1. NOBrF$_6$ (space group P1): r2SCAN+D4 crystallographic density D$_x$ 2.84 g/cm3
2. KF$_3$ (space group I4/mcm): vdW-DF3-opt2 crystallographic density D$_x$ 2.56 g/cm3, energy above the convex hull of competing phases 13 meV atom⁻¹
3. TaSeS (space group Cm): r²SCAN crystallographic density D$_x$ 7.33 g/cm3, energy above the convex hull of competing phases 0 meV atom⁻¹, atomization energy per atom 5.55 eV atom⁻¹, electronic density of states at the Fermi level N(E$_F$) 0.55 per eV per atom
4. Ru2VGa (space group P4/mmm): r²SCAN crystallographic density D$_x$ 10.06 g/cm3, energy above the convex hull of competing phases 26 meV atom⁻¹, atomization energy per atom 5.55 eV atom⁻¹, electronic density of states at the Fermi level N(E$_F$) 0.10 per eV per atom
5. Cd$_3$AsSeCl (space group Cm): r²SCAN crystallographic density D$_x$ 4.99 g/cm3, energy above the convex hull of competing phases 41 meV atom⁻¹, atomization energy per atom 2.29 eV atom⁻¹
6. Zn$_5$Te$_4$I$_2$ (space group P$\bar{4}$m2): optB86b-vdW crystallographic density D$_x$ 5.33 g/cm3, energy above the convex hull of competing phases 3 meV atom⁻¹
7. Pt$_3$SrSb (space group P4mm): r²SCAN crystallographic density D$_x$ 12.39 g/cm3, energy above the convex hull of competing phases 41 meV atom⁻¹, electronic density of states at the Fermi level N(E$_F$) 0.63 per eV per atom
8. Ga$_2$Ba$_5$Se$_8$ (space group Cmce): r2SCAN+rVV10 crystallographic density D$_x$ 5.40 g/cm3, energy above the convex hull of competing phases -7 meV atom⁻¹, atomization energy per atom 4.47 eV atom⁻¹
9. Bi$_2$O$_3$ (space group P$\bar{3}$m1): r²SCAN crystallographic density D$_x$ 10.08 g/cm3, energy above the convex hull of competing phases 100 meV atom⁻¹ [expt.: Bi2O3 (α (bismite), P21/c): density 9.371 g/cm³ (X-ray)]
10. MoV$_4$O$_{13}$ (space group Pmm2): r²SCAN crystallographic density D$_x$ 3.58 g/cm3, energy above the convex hull of competing phases 20 meV atom⁻¹, atomization energy per atom 5.77 eV atom⁻¹
11. YLiS$_2$ (space group P3m1): r²SCAN crystallographic density D$_x$ 2.97 g/cm3, energy above the convex hull of competing phases 20 meV atom⁻¹, atomization energy per atom 5.00 eV atom⁻¹
12. Pa$_7$LiP$_4$S$_{12}$ (space group P1): r2SCAN+rVV10 crystallographic density D$_x$ 6.35 g/cm3, energy above the convex hull of competing phases 100 meV atom⁻¹, atomization energy per atom 5.77 eV atom⁻¹
13. Zr5Si3C (space group P63/mcm): r²SCAN crystallographic density D$_x$ 5.89 g/cm3, energy above the convex hull of competing phases 27 meV atom⁻¹, atomization energy per atom 6.49 eV atom⁻¹, electronic density of states at the Fermi level N(E$_F$) 0.57 per eV per atom
14. AlOsNaH$_6$ (space group R3): r²SCAN crystallographic density D$_x$ 5.76 g/cm3, energy above the convex hull of competing phases 106 meV atom⁻¹, atomization energy per atom 3.13 eV atom⁻¹
15. RbIF2 (space group Pnnm): r2SCAN+rVV10 crystallographic density D$_x$ 4.12 g/cm3, energy above the convex hull of competing phases 65 meV atom⁻¹, atomization energy per atom 3.00 eV atom⁻¹
16. GaCa$_2$Si$_3$ (space group R3m): r²SCAN crystallographic density D$_x$ 2.89 g/cm3, atomization energy per atom 3.95 eV atom⁻¹, electronic density of states at the Fermi level N(E$_F$) 0.22 per eV per atom